Task: estimate the r²SCAN result for CaSiF6 in R-3.
Answer: calculated E_g (direct) 8.75 eV

Task: estimate the HSE result for K2MoO3(TeO3) in R3m.
Answer: calculated E_g (direct) 4.08 eV and calculated fundamental gap including spin–orbit effects 3.45 eV

Q: What does HSE give for PbHg2I6 in P1?
A: The calculated E_g (direct) is 2.53 eV.

Task: estimate the HSE result for CaPbTi2O6 in R3.
Answer: calculated E_g (direct) 3.67 eV